Calculated properties

According to HISS, oxygen-vacancy–nitrogen complex near the interface of an amorphous SiO2 film on amorphous InGaZnO4 (within non-crystalline InGaZnO4, 0.8 Å from interface no. 1) (remark: one site in one model; the passivant doesn't stay bonded at the defect; includes a wider rearrangement of the stack; an unsure charge correction; its depth differs with its charge; the same calculation in HSE06 missed its lab check) has a +4/+3 trap level above the valence band edge of amorphous InGaZnO4 of 2.44 eV.